DFT results

Within HSE06+D3, CFN (I4mm, tetragonal) (remark: doubtful: two programs disagree under rVV10) is found to have an atomic volume of 17.1 Å³ per atom.